DFT results

Compound & Symmetry & System & Functional & Result \\
\hline
triclinic InSb$_{2}$Te & #2 & (010) in-plane biaxial strain of -1% & DFT (PBEsol) & longest distance from Sb to its first shell of neighbours 3.268 Å; strain normal to the (010) plane 0.363 % \\
GaAlB2Sb4 & Pmm2 & +2% biaxial strain in the (001) plane & r2SCAN meta-GGA & longest distance from Sb to its first shell of neighbours 2.623 Å; strain normal to the (001) plane -1.378 % \\
orthorhombic ordered Ga$_{0.6}$Al$_{0.4}$P$_{0.6}$Sb$_{0.4}$ & #44 & - & r2SCAN meta-GGA & longest distance from Sb to its first shell of neighbours 2.652 Å \\
orthorhombic ordered Ga$_{0.25}$Al$_{0.75}$As$_{0.25}$Sb$_{0.75}$ & #38 & external pressure of 4 GPa & HSE06 hybrid DFT & longest distance from Sb to its first shell of neighbours 2.620 Å; change in volume -5.829 % \\
orthorhombic SbO$_{2}$At & #63 & (001) in-plane biaxial strain of -1% & r2SCAN+D3(BJ) & longest distance from Sb to its first shell of neighbours 2.118 Å; strain normal to the (001) plane 0.490 % \\
S1 Sb2 Se1 Te1 & P21/m & +2% biaxial strain in the (010) plane & r2SCAN+D3(BJ) & longest distance from Sb to its first shell of neighbours 3.278 Å; strain normal to the (010) plane -0.555 % \\
orthorhombic Al$_{3}$PSb$_{2}$ & #44 & (001) in-plane biaxial strain of +4.5% & r2SCAN meta-GGA & longest distance from Sb to its first shell of neighbours 2.731 Å; strain normal to the (001) plane -4.541 % \\
AlGa3P2Sb2 & C2 & -1% biaxial strain in the (100) plane & r2SCAN meta-GGA & longest distance from Sb to its first shell of neighbours 2.639 Å; strain normal to the (100) plane 0.890 % \\
Al2Ga2SbAs3 & Pmm2 & +1.5% biaxial strain in the (001) plane & HSE06 hybrid DFT & longest distance from Sb to its first shell of neighbours 2.627 Å; strain normal to the (001) plane -1.382 % \\
B4PAsSb2 & Amm2 & +0.75% biaxial strain in the (010) plane & r2SCAN meta-GGA & longest distance from Sb to its first shell of neighbours 2.260 Å; strain normal to the (010) plane -0.205 % \\
orthorhombic ordered In$_{0.8}$Ga$_{0.2}$P$_{0.8}$Sb$_{0.2}$ & #44 & external pressure of 4.5 GPa & HSE06 hybrid DFT & longest distance from Sb to its first shell of neighbours 2.704 Å; change in volume -5.831 % \\
orthorhombic BiSbO$_{3}$ & #33 & - & r2SCAN meta-GGA & longest distance from Sb to its first shell of neighbours 2.019 Å \\
monoclinic Bi$_{3}$SbS$_{3}$Te$_{3}$ & #6 & -1.6% [010] uniaxial strain & r2SCAN+D3(BJ) & longest distance from Sb to its first shell of neighbours 2.971 Å; mean transverse strain 0.511 % \\
Sr2CdSb2 & Cmc21 & +1% uniaxial strain along [001] & HSE06 hybrid DFT & longest distance from Sb to its first shell of neighbours 3.442 Å; mean transverse strain -0.233 % \\
orthorhombic Ca$_{2}$MgAsSb & #36 & external pressure of 4 GPa & r2SCAN meta-GGA & longest distance from Sb to its first shell of neighbours 3.186 Å; change in volume -7.854 % \\
orthorhombic ordered In$_{0.25}$Al$_{0.75}$P$_{0.75}$Sb$_{0.25}$ & #25 & - & HSE06 hybrid DFT & longest distance from Sb to its first shell of neighbours 2.607 Å \\
orthorhombic barium calcium beryllium antimonide BaCaBeSb$_{2}$ & #36 & - & r2SCAN meta-GGA & longest distance from Sb to its first shell of neighbours 2.700 Å \\
monoclinic BiSbTe$_{5}$ & #8 & -2% [010] uniaxial strain & r2SCAN+D3(BJ) & longest distance from Sb to its first shell of neighbours 3.474 Å; mean transverse strain 0.801 % \\
monoclinic SbNO & #9 & (001) in-plane biaxial strain of +1% & r2SCAN meta-GGA & longest distance from Sb to its first shell of neighbours 1.941 Å; strain normal to the (001) plane -1.062 % \\
orthorhombic ordered AlAs$_{0.75}$Sb$_{0.25}$ & #25 & external pressure of 3 GPa & r2SCAN meta-GGA & longest distance from Sb to its first shell of neighbours 2.607 Å; change in volume -3.865 % \\
RbCdSbBr3Cl3 & P1 & +1.6% uniaxial strain along [100] & r2SCAN meta-GGA & longest distance from Sb to its first shell of neighbours 2.827 Å; mean transverse strain -0.679 % \\
orthorhombic ordered In$_{0.8}$Al$_{0.2}$P$_{0.6}$Sb$_{0.4}$ & #44 & external pressure of 8 GPa & HSE06 hybrid DFT & longest distance from Sb to its first shell of neighbours 2.683 Å; change in volume -9.938 % \\
monoclinic CaTlSbBr$_{2}$Cl$_{4}$ & #5 & -1.5% [001] uniaxial strain & r2SCAN meta-GGA & longest distance from Sb to its first shell of neighbours 2.822 Å; mean transverse strain 0.373 % \\
AgSbS & C2/m & at 4.5 GPa & r2SCAN meta-GGA & longest distance from Sb to its first shell of neighbours 2.489 Å; change in volume -11.08 % \\
orthorhombic calcium bismuth antimonide Ca$_{2}$BiSb$_{2}$ & #71 & - & r2SCAN meta-GGA & longest distance from Sb to its first shell of neighbours 3.433 Å \\
Al8P5Sb3 & Pm & +2.25% biaxial strain in the (010) plane & HSE06 hybrid DFT & longest distance from Sb to its first shell of neighbours 2.709 Å; strain normal to the (010) plane -1.248 % \\
monoclinic Sb$_{4}$S$_{5}$ & #4 & external pressure of 1 GPa & r2SCAN+D3(BJ) & longest distance from Sb to its first shell of neighbours 2.509 Å; change in volume -6.855 % \\
orthorhombic ordered AlAs$_{0.5}$Sb$_{0.5}$ & #31 & external pressure of 4.5 GPa & r2SCAN meta-GGA & longest distance from Sb to its first shell of neighbours 2.610 Å; change in volume -5.975 % \\
In4AsSb3 & Pmm2 & - & r2SCAN meta-GGA & longest distance from Sb to its first shell of neighbours 2.853 Å \\
orthorhombic Sb2Se3 & Pnma & +1% uniaxial strain along [001] & HSE06+D3 & longest distance from Sb to its first shell of neighbours 2.965 Å; mean transverse strain -0.327 % \\
stibnite Sb$_{2}$S$_{3}$ & - & - & r2SCAN+D3(BJ) & longest distance from Sb to its first shell of neighbours 2.835 Å \\
orthorhombic potassium silver antimonide K$_{2}$AgSb & #63 & -0.75% [100] uniaxial strain & r2SCAN meta-GGA & longest distance from Sb to its first shell of neighbours 2.703 Å; mean transverse strain 0.104 % \\